Computed values

Nb1 O4 Y1 in F-43m | r2SCAN+D3(BJ) | E_form: -3.1 eV per atom